Task: estimate the r2SCAN+rVV10 result for K2TeCl5 (Cmcm, no. 63).
Answer: mean Bader basin volume V_Bader of K 21.5 Å^3, mean Bader basin volume V_Bader of Te 22.4 Å^3 and mean Bader basin volume V_Bader of Cl 34.7 Å^3

Q: What does r2SCAN give for Fr2ScInF6 (Fm-3m, no. 225)?
A: The mean Bader basin volume V_Bader of Fr is 38.6 Å^3, the mean Bader basin volume V_Bader of Sc is 8.1 Å^3, the mean Bader basin volume V_Bader of In is 25.6 Å^3 and the mean Bader basin volume V_Bader of F is 16.1 Å^3.